Calculated properties

1. ordered Cd0.5Hg0.25Zn0.25S (P3m1): PBE hole eff. mass (directional harmonic avg.) 0.276 m0
2. Zn2GeSiN4 (Pc): LDA hole eff. mass (directional harmonic avg.) 1.102 m0
3. ordered AlP0.5Sb0.5 (R3m), +1.2% shear strain between [1-100] and [11-20]: PBEsol hole eff. mass (directional harmonic avg.) 0.229 m0, strain energy Es 0.578 meV per atom, shear stress component 0.464 GPa
4. Zr3Si5C8 (P3m1), +1% uniaxial strain along [0001]: LDA hole eff. mass (directional harmonic avg.) 0.341 m0